Calculated properties

| Formula | Space group | System | Theory | Result |
|---|---|---|---|---|
| LiSc3Ru2 | P4/mmm | 99Ru Mössbauer spectrum | DFT (r2SCAN) | isomer shift against Ru metal (Ru) -0.04 mm/s; quadrupole coupling (Ru) 0.36 mm/s; field gradient Vzz (Ru) 4.59 ×10²¹ V/m²; field gradient's asymmetry (Ru) 0.00 |
| La$_{2}$PdAl$_{6}$Si$_{4}$ (lanthanum palladium aluminum silicide) | R-3m | - | DFT (r2SCAN) | states at the Fermi level per eV per atom of its element (La 5d) 0.50; states at the Fermi level per eV per atom of its element (La 4f) 0.066; states at the Fermi level per eV per atom of its element (Pd 4d) 0.071; states at the Fermi level per eV per atom of its element (Al 3p) 0.15; states at the Fermi level per eV per atom of its element (Si 3p) 0.14 |